* Cu₂BeO₄ (Fd3̄m, no. 227): HSE06 computed E_gap 1.75 eV
* KSr7Ta2V6O24 (R-3m): PBEsol density 6.12 g cm⁻³, energy above the convex hull of competing phases 19 meV per atom, D(EF) 0.25 per eV per atom
* CuNi4Se5 (P21/m): r2SCAN+rVV10 average volume per atom 16.6 Å³ per atom
* Sr₃La₂As₄ (C2/m, no. 12): r2SCAN enthalpy of formation -1.47 eV/atom
* Ca₇Ni₁₃ (P6̄m2, no. 187): the RPA on the volume (on r2SCAN's orbitals) V_RPA 16.32 Å³ per atom
* SrNi2Si (Pmmn): r2SCAN average volume per atom 18.3 Å³ per atom
* Mg₄CdZnNiO₇ (R3m, no. 160): r2SCAN+U net magnetization 0.00 Bohr magnetons per atom
* FeRu₃Al₂ (P4/mmm, no. 123): r2SCAN net magnetization 0.00 Bohr magnetons per atom
* Ni₂Pd₃Au (Pmma, no. 51): r2SCAN (remark: the magnetic order is undecided) net magnetization 0.00 Bohr magnetons per atom
* YPSe₃ (Pc, no. 7): r2SCAN+rVV10 average volume per atom 25.0 Å³ per atom
* ScB₃S₆ (P321, no. 150): r2SCAN+rVV10 enthalpy of formation -0.83 eV/atom
* Ba₂TiO₄ (I4/mmm, no. 139): r2SCAN net magnetization 0.00 Bohr magnetons per atom